Simulation summary

According to LAK on r2SCAN geometries, an O atom (neighbours Zn at 1.98 Å (which has 4 O), In at 2.09 Å (4 O), In at 2.10 Å (5 O); 3.52 Å from the defect) at an O vacancy holding one H (charge 0; as H on metal; the missing O was bonded to 1 In, 1 Ga and 1 Zn; nearest metals Zn at 1.9 Å, In at 2.3 Å, Ga at 3.2 Å, In at 3.7 Å and In at 3.8 Å) in amorphous InGaZnO4 of low density (5.24 g/cm³) (remark: a learned potential made the glass; it may ionize in a larger cell; this form is never the stable one in HSE06) has a net s spin on the atom (in its PAW sphere) of 0.010 electrons and a net p spin on the atom (in its PAW sphere) of 0.017 electrons.